Crystal  Symmetry  System  Theory  Result  lab value
MgPt  P213  (111) surface  r2SCAN  surface energy σ 1.4 J/m2  -
Al₂O₂(CO₃)  P1̄  -  HSE06+D3  net magnetic moment μ 0.0 μB/atom  -
CoRu3  P-6m2  -  r2SCAN  E_f 0.1 eV atom⁻¹  -
SrCaRuH₆  F4̄3m  -  HSE06  calculated band-gap energy 3.8 eV  -
Pb2TiO6  P63/mmc  -  r²SCAN+rVV10  volume per atom 14 Å3/atom  -
Fe₃Al₂Si₄  Cmcm  -  PBEsol+DMFT at 600 K with a fixed double counting  magnetic-ion PDOS normalized to the total DOS at the poorer DMFT gap edge (0 when the gap is absent or determined by a wide band) 0.00 %  -
Sr₂CrMn₂As₂O₂  I4/mmm  -  r2SCAN  volume per atom 18 Å3/atom  -
TiGa₂Sn₂  Amm2  -  r2SCAN  calculated band-gap energy 0.0 eV  -
Mg₉CoPd₂Au₆  P3̄1m  double counting: fixed, bands: r2scan, kelvin: 600  r²SCAN+DMFT at 600 K with a fixed double counting  magnetic-ion PDOS normalized to the total DOS at the poorer DMFT gap edge (0 when the gap is absent or determined by a wide band) 0.00 %  -
Sc(AsF₆)F₂  R3̄m  -  r²SCAN+rVV10  volume per atom 12 Å3/atom  -
PdCd  P4/mmm  -  r²SCAN+rVV10  calculated band-gap energy 0.0 eV  -
SrCoMoN₃  Cc  -  r2SCAN  volume per atom 14 Å3/atom  -
RbPaS₃  I4/mcm  -  HSEsol  calculated band-gap energy 2.2 eV  -
LuZrO₃F  Pc  -  r2SCAN  net magnetic moment μ 0.0 μB/atom  -
Mn₅ZnN₂  Cmmm  -  r2SCAN  E_f -0.4 eV atom⁻¹  -
LuFe2Ge2  I4/mmm  -  r2SCAN  net magnetic moment μ 1.1 μB/atom  -
In₂S₃ (indium sulfide)  Fddd  -  r²SCAN+rVV10  net magnetic moment μ 0.0 μB/atom  -
SbAsS₃  Pnma  -  r²SCAN+rVV10  calculated band-gap energy 1.5 eV  SbAsS3 (amorphous): optical gap 1.93 eV (film, 298 K, indirect allowed Tauc fit, as-prepared, optical transmission)
LiBe₄P₃(021)  Cmcm  -  r2SCAN  surface energy σ 0.6 J/m2  -
GaGe₃N₅  P2₁  -  r2SCAN  net magnetic moment μ 0.0 μB/atom  -
Zn₄MoN₄  P1  -  r2SCAN  mass per unit volume 6.08 g/cc; decomposition energy ΔE_d (compound minus competing phases) 38 meV/atom; cohesive energy 3.69 eV atom⁻¹; electronic DOS g(E_F) 0.04 per eV per atom  -
Nb₂VCrAs₄  P2/m  -  r2SCAN  modulus of elasticity in shear 78 GPa; Young's modulus E 192 GPa  -
MnCoAsF  P4mm  -  r²SCAN+rVV10  volume per atom 14 Å3/atom  -
Mg₄VO₅  I4/m  double counting: following, bands: r2scan, kelvin: 600  r²SCAN+DMFT at 600 K, paramagnetic  PM-phase electronic gap within DMFT 3.5 eV; largest long-lived local moment along one axis in paramagnetic DMFT 2.92 Bohr magnetons; maximum DMFT instantaneous local moment √⟨m_z²⟩ 2.99 Bohr magnetons  -
LiMgHfNbO6  R3  -  r2SCAN  mass per unit volume 5.86 g/cc; decomposition energy ΔE_d (compound minus competing phases) 55 meV/atom; cohesive energy 6.40 eV atom⁻¹  -
HfMoCo₄ZnAl  P4/mmm  -  r2SCAN  modulus of elasticity in shear 100 GPa; Young's modulus E 254 GPa  -
TiW₂Ni  P2₁/m  -  r2SCAN  calculated band-gap energy 0.0 eV  -
ZnBe₂Si₃N₆  Pm  -  r2SCAN  clamped-ion permittivity ε_∞ computed with the r2SCAN functional 4.49  -
ScSb₃S₆  Pbam  -  r²SCAN+rVV10  net magnetic moment μ 0.0 μB/atom  -
ZrO(C₂O₄) (zirconyl oxalate)  P1̄  -  r²SCAN+rVV10  E_f -2.1 eV atom⁻¹  -
FePd₂Ge₃  Pnma  -  r2SCAN  E_f -0.2 eV atom⁻¹  -
senarmontite (antimony trioxide)  -  -  r2SCAN  decomposition energy ΔE_d (compound minus competing phases) -57 meV/atom  -